Computed values

[RPBE] interstitial C at the asymmetric 53° (12 -10 -2 3)/(-4 -6 10 13) grain boundary in hcp Ru, site ranked 1 of 123 by stability with a machine-learned interatomic potential (1 = most stable), 0.77 solute atoms/nm² (remark: not checked against measurements): E_seg relative to the most stable site in bulk Ru (negative if bound) = -1.35 eV